Simulation summary

- interstitial Ru in amorphous Hf₂Si₂O₅N₂, +4 charge state, Fermi level at the middle of the gap, averaged over supercells using the most stable site in each: PBEsol on r2SCAN geometries (remark: not checked against measurements; a learned potential made the glass) solution energy relative to bulk Ru 5.50 eV, solution energy relative to a free Ru atom -2.27 eV
- SiO₂ (amorphous, low density), one N2 molecule, lowest-energy interstitial site of one cell, centre 3.28 Å from the nearest pristine host atom, shortest contact with the host N···O 3.17 Å: PBE0-D3(BJ) on r2SCAN+rVV10 geometries (remark: not checked against measurements; the glass is a bond-switching model) solution energy (relative to the free gas, negative if bound) -0.25 eV